{"formula": "RbKSn₂O₃", "sg": "R-3m, no. 166", "xc": "SCAN", "remark": "doubtful: the cell and its end members may not have kept one structure", "energy of mixing from K2Sn2O3 and Rb2Sn2O3 in the R-3m structure [meV/atom]": 5.597}